harmonic transition-state theory on RPBE//rev-vdW-DF2 run on transfer of one hydrogen atom from CH3CH2OH* to the surface, leaving CH3CH2O*, on Ir(111) initially covered with 1.9 Cp rings/nm², slab cell with a surface area of 1.61 nm² (remark: the layer has a lower arrangement that the search missed; any barrier to entering the layer is left out) finished: log10 of the reactive sticking coefficient at 300 °C, neglecting site blocking by the layer = -12.1
harmonic transition-state theory on RPBE//rev-vdW-DF2 run on WF6(a) → WF5(a) + F(a) on Si-terminated t-WSi2(112) predosed to a coverage of 18.5 W atoms/nm², slab cell with a surface area of 1.24 nm² (remark: the layer is metastable; only an estimate, as no saddle converged; may be too fast, as any rise to the separated fragments isn't counted) finished: base-10 logarithm of the reactive sticking coefficient at 300 °C = 0.0
harmonic transition-state theory on RPBE//rev-vdW-DF2 run on the reaction MoOCl4* → MoOCl3* + Cl* on Si-terminated tetragonal MoSi2(112) precovered with 7.3 H per nm², 1.24 nm² cell (remark: the saddle has no imaginary mode on a rigid slab; the surface itself rearranges; the layer rearranges into a higher form than its reference, and a lower one may exist; any barrier to entering the layer is left out; may be too fast, as any rise to the separated fragments isn't counted) finished: log10 of the reactive sticking coefficient at 300 °C, neglecting site blocking by the layer = -2.4
harmonic transition-state theory on r2SCAN+rVV10//rev-vdW-DF2 run on reaction MoO2(acac)2* → MoO2(acac)* + acac* on Mo(110) precovered with 1.1 acac per nm², 1.75 nm² cell, acac: acetylacetonate (remark: the same calculation in rev-vdW-DF2 missed its lab check on clean surfaces' barriers; the barrier may be far too high, as the path may not begin at the reactant's lowest pose; the search may have missed a lower arrangement of the layer; may be too fast, as any rise to the separated fragments isn't counted) finished: log10 of the reactive sticking coefficient at 300 °C, neglecting site blocking by the layer = 0.0
harmonic transition-state theory on RPBE//rev-vdW-DF2 run on the reaction Co(acac)3* → Co(acac)2* + acac* on Co/Si-terminated CoSi(100) precovered with 5.1 Cl per nm², 1.56 nm² cell, acac: acetylacetonate (remark: only an estimate, as no saddle converged; may be too fast, as any rise to the separated fragments isn't counted) finished: log10 of the reactive sticking coefficient at 300 °C, neglecting site blocking by the layer = -48.8
harmonic transition-state theory on r2SCAN+rVV10//rev-vdW-DF2 run on the reaction RuCp2* → Ru(cyclo[CCHCHCHCH])(Cp)* + H* on Ru(0001) precovered with 3.8 CO per nm², 1.59 nm² cell (remark: the same calculation in rev-vdW-DF2 missed its lab check on clean surfaces' barriers; any barrier to entering the layer is left out; may be too fast, as any rise to the separated fragments isn't counted) finished: log10 of the reactive sticking coefficient at 300 °C, neglecting site blocking by the layer = 0.0
harmonic transition-state theory on optB88-vdW//rev-vdW-DF2 run on the reaction CH3CH2I* → CH2CH2I* + H* on Rh(111) precovered with 6.0 Cl per nm², 1.01 nm² cell (remark: the same calculation in rev-vdW-DF2 missed its lab check on clean surfaces' barriers; any barrier to entering the layer is left out) finished: log10 of the reactive sticking coefficient at 300 °C, neglecting site blocking by the layer = -5.1
harmonic transition-state theory on RPBE//rev-vdW-DF2 run on Si2Cl6* → SiCl2SiCl3* + Cl* on the Si-terminated TaSi2(10-12) surface with 2.6 N(CH3)2/nm² preadsorbed, slab cell with a surface area of 1.53 nm² (remark: may be too fast, as any rise to the separated fragments isn't counted) finished: log10 of the reactive sticking coefficient at 300 °C, neglecting site blocking by the layer = -18.6
harmonic transition-state theory on optB88-vdW//rev-vdW-DF2 run on the reaction Ni(iPr-amd)2* → Ni(CH3CH(CH2)NC(CH3)NCH(CH3)CH3)(iPr-amd)* + H* on Al/Ni-terminated NiAl(110) precovered with 2.4 CH3 per nm², 1.64 nm² cell, iPr-amd: N,N'-diisopropylacetamidinate (remark: the same calculation in rev-vdW-DF2 missed its lab check on clean surfaces' barriers; any barrier to entering the layer is left out; DFT didn't follow the whole path; may be too fast, as any rise to the separated fragments isn't counted) finished: log10 of the reactive sticking coefficient at 300 °C, neglecting site blocking by the layer = 0.0
harmonic transition-state theory on rev-vdW-DF2 run on surface reaction CoCl2(ads) → CoCl(ads) + Cl(ads) on CoAl(110) (Al/Co termination, Al precoverage 14.3 nm⁻²), slab cell with a surface area of 0.91 nm² (remark: this method missed its lab check on clean surfaces' barriers) finished: base-10 logarithm of the reactive sticking coefficient at 300 °C = 0.0
harmonic transition-state theory on rev-vdW-DF2 run on RhCl3* scission to RhCl2* + Cl* on Si-terminated RhSi (011) (MnP structure type, axis convention b < a < c) precovered by 8.2 I nm⁻², slab cell with a surface area of 1.58 nm² (remark: this method missed its lab check on clean surfaces' barriers; the saddle has no imaginary mode on a rigid slab; may be too fast, as any rise to the separated fragments isn't counted) finished: log10 of the reactive sticking coefficient at 300 °C, neglecting site blocking by the layer = 0.0